First-principles data

According to GGA-PBEsol, Ti4TaRu3Al2 (110) (P4mm) (6.4-Å-thick slab) has a surface energy of 2.21 J/m².

At the GGA-PBEsol level, Cs3KAu2P2 (Pm) shows a mean electron mass of 0.38 electron masses.

At the MS-B86bl level, Cd replacing In (Cd_In) (site 2 of 3) in Ag2In5 (I4/mmm) (site fraction 1/25) shows a density of states within about 0.4 eV of the Fermi level of 0.394 states/eV per atom.

At the r2SCAN+rVV10 level, B replacing Se (B_Se) in Ta2Se (P4/nmm) (site fraction 1/8) shows a density of states within about 0.4 eV of the Fermi level of 0.416 states/eV per atom.

According to MACE-MPA-0 (machine-learned potential), a neutral vacancy on the S sublattice (V_S) (site 4 of 4) in Y5S7 (C2/m) (in the sulfur-rich limit, using a cell of 36 atoms) has a defect formation energy of 4.37 eV.

According to GGA-PBEsol, TiTa2Nb2 (C2/m) has a density of states within about 0.2 eV of the Fermi level of 1.519 states/eV per atom.

At the vdW-DF2 level, Y2RuF2 (I4/mmm) shows a density of states within about 0.2 eV of the Fermi level of 0.217 states/eV per atom.

At the r²SCAN level, Hg substituting for Al in AgAlSSe (I212121) (1 in 8) (remark: doubtful: the moment doesn't fit the electron count, so bands are partly filled on this k-mesh) shows a net spin moment of the cell of 0.854 μB and a largest spin moment on one atom of 0.102 μB.

According to LDA, Ca3MgS2O2 (Cmmm) (remark: doubtful: the cell and its end members may not have kept one structure) has an energy of mixing from Ca3MgO4 and Ca3MgS4 in the Cmmm structure of 317.0 meV/atom.

According to BEEF-vdW, Pd2Cu7Al3 (Imm2) has a density of states within about 0.4 eV of the Fermi level of 0.320 states/eV per atom.

At the GGA-PBEsol level, the (110) surface of NbW2Ge2Si4 (I4mm) (6.9 Å film) shows a work function of 4.34 eV.

According to PBEsol+D3(BJ), Sb substituting for As (next to 4 In) in In5Ga2P5As2 (Imm2) (1 in 4) (remark: doubtful: it includes the strain energy of another functional's geometry) has a substitution energy of 0.64 eV.